[GLLB-SC] strontium metaniobate in P-31m, under an applied pressure of 7.5 GPa: hole mass (harmonic mean over directions) = 1.261 m_e
[HSE06] SrPtSn2Ge in I4mm: density of states within about 0.2 eV of the Fermi level = 0.219 states/eV per atom, shear modulus (Hill average) = 35.90 GPa, Young's modulus (Hill average) = 92.95 GPa, elastic constant C11 = 124.5 GPa, elastic constant C12 = 40.31 GPa, elastic constant C13 = 56.20 GPa
[HSE06+D3] ScSb3Se4Te2 in Cm, uniaxial strain ε = -2% along [010]: calculated smallest direct gap = 1.249 eV
[LDA] CaPt2ZnSi in P4/nmm: density of states within about 0.2 eV of the Fermi level = 0.453 states/eV per atom
[r2SCAN+rVV10] Pt3CoGe4 in Pm: density of states within about 0.2 eV of the Fermi level = 0.310 states/eV per atom
[r2SCAN] Cs2N3Br in P4/mbm: volume = 28 Å³ per atom
[PBEsol] ordered HfSi1.25Ge0.75 in Cm (remark: without LO-TO splitting): highest zone-center phonon = 388 cm⁻¹
[PBEsol] Cs2US4 in I4/mmm: elastic constant C13 = 10.03 GPa, elastic constant C33 = 38.49 GPa, elastic constant C44 = 4.22 GPa, Poisson's ratio (Hill average) = 0.309
[r2SCAN] Ti4C5 in I4/m: formation energy = -0.2 eV per atom
[r2SCAN+D3(BJ)] C30H16N9 in P-1, at 2 GPa: magnetic moment = 0.0 μB per atom
[r2SCAN] VCoGe in Pnma, +2% biaxial strain parallel to (100): volume = 13 Å³ per atom
[PBEsol] WCo3 in R-3m, using the NbCo3 cell parameters: magnetic moment = 0.2 μB per atom
[HSE06] MgGaAlS3Se in P1: calculated band gap = 3.8 eV
[PET-OMAD-S (machine-learned potential)] Zn7BeSe7Te in P3m1: bulk modulus = 62 GPa
[rVV10] C18H14O2Se2 in P-1: shear modulus (Hill average) = 4.79 GPa, Young's modulus (Hill average) = 12.97 GPa, Poisson's ratio (Hill average) = 0.354
[PBEsol] RbFeF6 in R-3, using the KFeF6 cell parameters: elastic constant C44 = 5.79 GPa, largest spin moment on one atom = 2.293 μB, Poisson's ratio (Hill average) = 0.312, longitudinal speed of sound in a polycrystal = 3.228 km/s, transverse speed of sound in a polycrystal = 1.687 km/s, elastic Debye temperature = 233.8 K
[HSE06+D3] CrO2Cl2 in P21, at 1 GPa: calculated band gap = 3.5 eV
[LDA] Hf2V6SiGe3 in C2 (remark: doubtful: it includes the strain energy of another functional's geometry): formation energy = -0.3 eV per atom
[evGW0@r2SCAN] CaAl2As2 in P6_3/mmc, using the CaTl2As2 cell parameters: calculated smallest direct gap = 0.538 eV
[WC] La3Fe2O3P2 in I4/mmm: density of states within about 0.2 eV of the Fermi level = 0.389 states/eV per atom
[MACE-MPA-0 (machine-learned potential)] CaLaCuS3 in Cmcm: lowest optical phonon at the zone centre (negative if imaginary) = 63.83 cm⁻¹
[SCAN] CsMnSb in P4/nmm, on the lattice of RbMnSb: electron effective mass = 0.38 electron masses
[MS1] InGeP in R3m: density of states within about 0.2 eV of the Fermi level = 0.288 states/eV per atom, mean Fermi velocity = 8.485 10⁵ m/s
[MS0] Fe5Ga in C2/m, ferromagnetic configuration: magnetic moment = 2.0 μB per atom